* non-crystalline In-Ga oxide of metal composition In:Ga = 1:5, Ga atom (bonded to 5 O; to 4 O without the defect; 3.47 Å from the defect) at interstitial H (charge -1; as a hydroxyl; nearest metals Ga at 2.3 Å, Ga at 2.5 Å, Ga at 2.6 Å, Ga at 2.7 Å and Ga at 2.9 Å): r2SCAN (remark: such values missed their lab check; a learned potential made the glass; metals trap two of the electrons, and in HSE06 such forms are almost never as stable as charge +1; includes a lasting rearrangement of the glass) quadrupole interaction constant C_Q of the ⁷¹Ga nucleus -3.7 MHz, quadrupole asymmetry parameter η 0.54
* TiSi (No. 62), vacancy-mediated migration of silver, Ti-site substitution plus Ti vacancy, b < c < a cell convention, element-rich limits at the elemental phases or spontaneous vacancy onset, ignoring other compounds: PBEsol on r²SCAN geometries (remark: the same calculation in r2SCAN missed its lab check; diffusion in real samples may be far faster) activation energy for diffusion including vacancy formation in the titanium-rich limit 6.33 eV, activation energy for diffusion including vacancy formation in the silicon-rich limit 4.63 eV
* AuAl2 (No. 225), gallium at the aluminum position: optB86b-vdW on r²SCAN geometries (remark: not checked against measurements) solution energy of Ga relative to bulk Ga and bulk Al 0.39 eV
* Sn-alloyed polar Pca2₁ ZrO2 with Sn on 6.25% of cation sites, +2% biaxially strained (111) film, disorder represented by a single Zr30Sn2O64 SQS, concerted polarization flip along the tetragonal pathway: r²SCAN+rVV10 (remark: not checked against measurements) ΔEsw (switching barrier) 32.0 meV per formula unit, ΔE between final and initial polarization states, E_final − E_initial, with dopants kept on their original sites 6.7 meV per formula unit, spontaneous polarisation along c, taken as half the switched charge 44.1 μC/cm², out-of-plane spontaneous polarization 25.2 μC/cm²
* B4 ZnO, nickel at the zinc position, defect charge 0, total spin 1, approximate point group Cs: PBEsol on HSE06 geometries total net spin on nickel atoms 1.67 electrons, total net spin on oxygen atoms 0.46 electrons, total net spin on zinc atoms -0.13 electrons
* carbon-bridged OSG (SiCOH) with bridging CH2:O = 1:3 (model Si32C16O48H32), reaction Si-O + H2S → Si-SH + H-O of one molecule with one Si-O bond, single site chosen for a low-energy product: bond length 1.62 Å, Si under attack with 4 O neighbors, departing O with 2 Si neighbors and a bond angle of 131°: rev-vdW-DF2 on r²SCAN+rVV10 geometries (remark: not checked against measurements; the glass is a bond-switching model) encounter complex energy relative to the infinitely separated molecule and glass -0.41 eV
* non-crystalline Ga-Zn oxide of metal composition Ga:Zn = 5:1, O atom (bonded to 3 Ga; 3.70 Å from the defect) at an O vacancy with one H 3.9 Å away (charge +1; as H on metal; the missing O was bonded to 3 Ga; the metals nearest to the vacant site are Ga at 1.8 Å, Ga at 2.1 Å, Ga at 2.4 Å, Ga at 2.9 Å and Ga at 3.2 Å): HSE06 on r²SCAN geometries (remark: such values missed their lab check; a learned potential made the glass) ¹⁷O quadrupole coupling C_Q (eQV_zz/h) 6.56 MHz
* clean C54-TiSi2(001), intact adsorbed Ti(OiPr)4, coverage 0.64 × 10¹⁴ cm⁻²: r²SCAN on r²SCAN+rVV10 geometries (remark: the thin slab distorts; the surface is metastable, as it has a lower form) work function after adsorption 3.34 eV
* hydroxylated α-cristobalite SiO2(101) (single silanols, 4.9 OH/nm²), band of the O-H stretch of hydrogen-bonded OH bonded to Si (one mode per cell) at the reacting site after the step O-Hf(C5H5)(OH)2* + H2O → O-Hf(OH)3* + CpH (earlier: HfCp(NMe2)3 binds at O-H and loses NMe2 as HNMe2, then H2O replaces the grafted group's NMe2 with OH, releasing HNMe2 (twice)), simulation cell of 1.6 nm²: r²SCAN+rVV10 (remark: the product may have lower forms) average interatomic distance in the bonds that stretch 0.994 angstrom, interatomic force constant along the bond axis, from the Cartesian Hessian 34.9 eV/Å², H···O hydrogen-bond length 1.66 angstrom
* reaction Al(acac)(CH3)* → Al(acac)* + CH3* on Pt(111), acac: acetylacetonate: harmonic transition-state theory on RPBE//rev-vdW-DF2 log10(k1/s⁻¹), forward step, T = 200 °C 12.9, log10(k1/s⁻¹), forward step, T = 300 °C 12.9, log10(k1/s⁻¹), forward step, T = 400 °C 12.9, log10 of the reverse rate constant in s⁻¹ at 300 °C, per site at unit coverages 7.2
* Ge(110) with one F bonded to every outermost Ge atom, etch step (*Ge)(*GeF)2GeF + F(g) → (*GeF)2GeF2 + *Ge• (F• breaking the Ge-Ge back bond), cell area 1.36 nm²: HSE06-D3(BJ)//r²SCAN+rVV10 (remark: not checked against measurements) reaction energy relative to the separated reactants -2.71 eV
* perovskite SrZrO3 with 1 In and 1 Ta both substituting for Zr per 8 formula units, most stable ordering found, relaxed to zero stress, space group P-1, pc axes ordered a ≤ b ≤ c, single domain at 0 K, clamped lattice: PBEsol (remark: the same calculation in r2SCAN+rVV10 missed its lab check) Tr(ε_static)/3 37.5, εa(0) 41.0, static εr along b 38.4, zero-frequency relative permittivity for E ∥ c 33.3
* third transition state in the aqueous cleavage of the Si-N bond of Si(NHSiH3)2(NH2)-NHSiH3 (a cluster model of silicon nitride) by HF with H3PO4, 3 further explicit waters, etchant at 1 mol/L, its parts already together, associative path; at this point: Si-N breaks: B3LYP-D4/C-PCM distance between the central Si and the leaving N 2.607 angstrom, magnitude of the imaginary vibrational frequency 94 cm⁻¹
* orthorhombic PbZrO3, ruthenium interstitial: HSE06 (remark: a lower state may be missing; this method missed its lab check on levels) zero-phonon line energy E_ZPL for capture of a hole by the defect with charge +1 2.09 eV, Franck-Condon shift dFC for capture of a hole by a center of charge +1 0.68 eV, average phonon energy for hole capture in charge state +1 50 meV, lower bound to the Huang-Rhys S factor for hole capture at a centre in charge state +1 13.7, classical energy barrier for hole capture by multiphonon emission at charge +1 0.73 eV, PL peak position for radiative hole capture by the +1 charge state 1.41 eV
* Si3N4 on the polar faces of Al0.25Ga0.75N, Si atom (bonded to 3 N at 1.77 to 1.86 Å; 0.0 Å from the defect's centre; 5.2 Å into the amorphous Si3N4 from the interface at the N face (000-1) of Al0.25Ga0.75N) at a Si dangling bond (backed by three N) (charge -1; 5.2 Å into the amorphous Si3N4 from the interface at the N face (000-1) of Al0.25Ga0.75N) in a stack: PBEsol ΔSCF on HSE06 geometries (remark: atoms' shifts narrowly missed their lab check; one small model of the interface; the frozen core made Si's shifts 12% too large in test molecules) ΔBE(Si 2p) vs. the interior mean of defect-free amorphous Si3N4 -2.27 eV, initial-state term of the Si 2p XPS chemical shift, measured from the mean peak position within the amorphous Si3N4 layer of the model without the defect -1.95 eV, final-state term in ΔEB(Si 2p), taking the interior mean of the defect-free amorphous Si3N4 as zero -0.32 eV
* InGaZnO4 (No. 10), hafnium at the indium position complexed with a gallium-site vacancy, cation-ordered, 6-fold O-coordinated In site at a mean 2.19 Å, total moment 0 μB (charge +2) and 1 μB (charge +1), metastable at charges +2 and +1: r2SCAN (remark: the same atoms are lower as another defect; the spin is unsure; may be a broken-symmetry spin state; such values missed their lab check) reorganisation energy λ for q = +2, starting at the q = +1 equilibrium geometry 0.44 eV, Huang–Rhys factor for lattice relaxation after the charge-state change +1 → +2, evaluated in charge state +2 10, 1D effective phonon energy ħΩ, charge +2, +2/+1 CCD 28 meV, reorganisation energy λ for q = +1, starting at the q = +2 equilibrium geometry 0.46 eV, Huang–Rhys factor for lattice relaxation after the charge-state change +2 → +1, evaluated in charge state +1 11, 1D effective phonon energy ħΩ, charge +1, +2/+1 CCD 28 meV